DFT (PBE) predicts that the (0001) facet of Sc3Cd intermetallic in P6_3/mmc, hexagonal (13.0-Å-thick slab) has a computed E_gap of 0.00 eV.
revPBE gives indium aluminum oxide (InAlO3) in R3c, rhombohedral a formation energy of -2.03 eV/atom.